Q: What does DFT-PBE give for the (110) facet of clausthalite (lead monoselenide) (film thickness 13.2 Å)?
A: The electron affinity is 3.74 eV.
As measured, PbSe (Fm-3m) has an electron affinity of 4.2 eV.